Pb3Te4 (R-3m); rVV10; volume per atom 36 Å3/atom